1. Fr3RbK2Bi2 (P3m1): PET-MAD-S 1.6 (machine-learned potential) min. optical phonon freq. at Γ (imag. as negative) 27.08 cm^-1
2. Pt3AuZn4 (P4/mmm): MACE-MPA-0 (machine-learned potential) min. optical phonon freq. at Γ (imag. as negative) 39.33 cm^-1
3. anatase TiO2 (I4_1/amd), -3% isotropic strain within the (001) plane: PBEsol min. optical phonon freq. at Γ (imag. as negative) 132.9 cm^-1, average high-frequency dielectric constant 6.566, isotropically averaged refractive index n(λ → ∞) 2.562, extraordinary minus ordinary refractive index -0.133 [experiment: unstrained TiO2 (anatase, I41/amd): electronic permittivity = 6.25 (single crystal, from square of refractive index), refractive index = 2.55 (in air), size of the birefringence = 0.0732 (at 589 nm, 298 K)]
4. C13H9NSe (P2_12_12_1), at 1 GPa: rVV10 min. optical phonon freq. at Γ (imag. as negative) 24.51 cm^-1
5. Sc3Zr3VBi2 (P-62m): PET-OMat-S (machine-learned potential) min. optical phonon freq. at Γ (imag. as negative) 77.33 cm^-1
6. C10H9NO2 (P2_1), at 4 GPa: rVV10 min. optical phonon freq. at Γ (imag. as negative) 52.66 cm^-1
7. KNa2AgO2 (I4/mmm): MACE-MPA-0 (machine-learned potential) min. optical phonon freq. at Γ (imag. as negative) 79.17 cm^-1
8. SrAu2O2 (I41/amd): MACE-MPA-0 (machine-learned potential) min. optical phonon freq. at Γ (imag. as negative) 22.25 cm^-1
9. CsAuHgO2 (Cmme): MACE-MPA-0 (machine-learned potential) min. optical phonon freq. at Γ (imag. as negative) -27.81 cm^-1
10. Fe7InN2 (P4/mmm): MACE-MPA-0 (machine-learned potential) min. optical phonon freq. at Γ (imag. as negative) 92.31 cm^-1
11. Pt3Cu5 (Cmmm): SevenNet-l3i5 (machine-learned potential) min. optical phonon freq. at Γ (imag. as negative) 64.56 cm^-1
12. U2Mn (P6/mmm): PET-OMat-S (machine-learned potential) min. optical phonon freq. at Γ (imag. as negative) -85.06 cm^-1